Simulation summary

According to RPBE//rev-vdW-DF2, Si$_3$H$_8$ adsorbed on Si-terminated tetragonal MoSi$_2$(112) precovered with 4.0 PF$_3$ per nm² (A = 1.24 nm²) (remark: the same calculation in rev-vdW-DF2 missed its lab check on clean surfaces; the surface itself rearranges; the layer rearranges into a lower form than its reference; an adsorbed state may be short-lived; the layer has a lower arrangement that the search missed; the search may have missed a lower arrangement of the layer) has a chemisorption or physisorption energy (negative if bound) of 0.27 eV and an adsorption energy relative to that on the clean surface (positive = destabilized) of 0.00 eV.
At the LAK on r²SCAN geometries level, an O atom (bonded to 1 In, 1 Ga and 1 Zn; 3.73 Å from the defect) at an O vacancy (charge +2; the missing O was bonded to 1 In, 1 Ga and 2 Zn; nearest metals Ga at 2.1 Å, Zn at 2.4 Å, In at 2.6 Å, Zn at 2.8 Å and In at 3.1 Å) in amorphous In-Ga-Zn oxide (In:Ga:Zn = 2:1:2) (remark: such values missed their lab check; a learned potential made the glass; includes a lasting rearrangement of the glass; the sign means little, as η is near 1) shows a ¹⁷O quadrupole coupling C_Q (eQV_zz/h) of -4.08 MHz.
According to HISS + one-dimensional multiphonon theory with HSE06 coupling, vanadium on the Al site in α-aluminium oxide (μ$_{tot}$(q = +1) = 1 μB, μ$_{tot}$(q = 0) = 2 μB) (remark: from an extrapolated curve; depends on where the coupling is taken; such values missed their lab check badly, and real capture can be far faster) has a hole-capture cross section of the 0 charge state at 300 K, direct multiphonon process of 1.7e-19 cm².
According to DFT (r2SCAN), Al on Ga's site next to Zn on Ga's site in wurtzite GaN (P63mc) (net spin 1 μB at charge 0 and 0 μB at charge -1) (remark: depends on the cell's size; such values missed their lab check) has a free-to-bound emission linewidth at 0 K (electron capture in charge state 0) of 0.29 eV.
According to DFT (r2SCAN), selenium-doped SnO$_2$ (space group P42/mnm) with 4.17% of the tin substituted (1.1×10²¹ dopant atoms/cm³) (periodic dopants in the neutral charge state, lattice vectors of the r2SCAN-relaxed undoped host, spin-orbit effects omitted) (remark: not checked against measurements) has a mean energy of the Se p level in the conduction band above the valence band edge of 4.58 eV, a bottom of the Se p level in the conduction band (above the valence band edge) of 4.30 eV, an E$_{top}$ of the Se p conduction-band level, E − E$_{VBM}$ of 5.13 eV, an occupancy of the Se-derived p level in the CB of 0.0 % and a share on Se of the Se p level in the conduction band of 34 %.
According to DD-PBE0 on HSE06 geometries, Al on the Si site paired with Al on the Si site in zircon (ZrSiO$_4$) (charge -1, spin 1/2, about Cs symmetry, nucleus: Al with 4 O at 1.70 to 1.81 Å, part of the defect, 1.81 Å from the atom with the most spin) (remark: this charge is never the stable one; the sign means little, as η is near 1) has a ²⁷Al quadrupolar coupling constant of 13.3 MHz.
At the DFT (PBEsol) level, non-crystalline Nb$_3$Al (generated by melt quenching) (remark: not fully relaxed; a learned potential made the glass) shows a g(E$_F$) of 0.86 states/(eV atom) and an energy above the Pm-3n crystal of 0.201 eV/atom.
According to r²SCAN+rVV10//rev-vdW-DF2, the reaction SiH3Cl* → SiH3* + Cl* on Si-terminated NbSi2(10-12) precovered with 7.8 CH3O per nm² (1.53 nm² cell) (remark: not checked against measurements; the surface itself rearranges; an adsorbed state may be short-lived; it may split as it lands; the layer rearranges into a higher form than its reference, and a lower one may exist) has a ΔE of reaction with adsorbates at infinite separation of 0.37 eV.
At the RPBE//r²SCAN+rVV10 level, the ligand transfer F* + Ga(CH3)3 → CH3* + GaF(CH3)2, which hands CH3 to a top Sn atom (originally bonded to 6 F) on (001) surface of SnF$_4$ (cell area 1.65 nm²) (remark: r2SCAN+rVV10 missed its lab check on barriers; a more strongly bound state lies off this path) shows an E$_a$,overall (largest rise from any state to a later one, incl. desorption) of 1.15 eV.
At the rev-vdW-DF2 level, the dissociation of adsorbed SiH(CH$_3$)$_3$ into adsorbed Si(CH$_3$)$_3$ and H on CH$_3$-precovered Ir(111) (7.8 CH$_3$ per nm²) (A = 1.03 nm²) (remark: this method missed its lab check on clean surfaces' barriers; the barrier may be too high, as the path starts above the reactants' lowest state; the layer rearranges into a higher form than its reference, and a lower one may exist) shows an E$_a$ from the adsorbed reactant of 1.48 eV and an E$_{TS}$ relative to the gas-phase reactant of 1.18 eV.
According to DFT (r2SCAN), diffusion of interstitial Os in hafnium diboride (#191) (remark: not checked against measurements) has a migration barrier within the (001) plane of 3.62 eV, an upper bound on the migration barrier for three-dimensional diffusion of 4.26 eV, a ΔE (true interstitial − most stable form, on a host atom's site) of 3.04 eV and a direct interstitial hopping barrier (no intermediate substitutional configuration) of 0.58 eV.
At the DFT (r2SCAN) level, a Zn atom (bonded to 5 O; to 4 O without the defect; 2.49 Å from the defect) at interstitial H (charge -1; as a hydroxyl; nearest metals Zn at 2.4 Å, Zn at 2.5 Å, Zn at 2.5 Å, Zn at 2.5 Å and In at 3.1 Å) in amorphous ternary oxide containing indium and zinc in a mole ratio of 1 to 2 (remark: not checked against measurements; a learned potential made the glass; it may ionize in a larger cell; metals trap two of the electrons, and in HSE06 such forms are almost never as stable as charge +1; includes a lasting rearrangement of the glass; without the cell's charged background, about 0.2 eV higher per unit of positive charge; with the core hole its sign may differ) shows a ΔE$_B$(Zn 1s, initial state) with respect to the pristine-film Zn average of -0.33 eV and an initial-state chemical shift of the Zn 1s XPS binding energy from the same atom's defect-free value of -0.32 eV.
At the r²SCAN+rVV10//rev-vdW-DF2 level, the reaction NH* + O* → OH* + N* on Al/Cu-terminated η2-CuAl(001) (axes b < c < a) (remark: the same calculation in rev-vdW-DF2 missed its lab check) shows an activation energy relative to the separately adsorbed reactants of 1.24 eV.
According to r²SCAN on r²SCAN+rVV10 geometries, a surface O atom (bonded to C and Si, and to Hf of the adsorbate; 0.8 Å below the adsorbate-free surface's top heavy atom) beside intact adsorbed HfCl4 on α-cristobalite SiO2(101) with 4.9 OCH3 per nm² (coverage 0.61 per nm²) has a ground-state q$_{Bader}$(O) of -1.38 e and a Bader charge of O with the core hole (hole charge included) of -0.80 e.
According to r²SCAN on HSE06 geometries, Ti on the Hf site paired with Zr on the Hf site in monoclinic hafnium dioxide (#14) (q = -1, S = 1/2, approximately C1 symmetry) has a summed spin population Σρ(Hf) of 0.03 electrons, a summed spin population Σρ(O) of 0.08 electrons, a summed spin population Σρ(Ti) of 0.88 electrons and a summed spin population Σρ(Zr) of 0.01 electrons.
At the optB86b-vdW level, a parallel bilayer of CdI2-type ZnBr2 in AbC AbC stacking (sites lettered from the bottom, anions in capitals) (remark: not checked against measurements; sensitive to the choice of valence shells) shows an interlayer distance between facing atomic planes of 3.245 Å.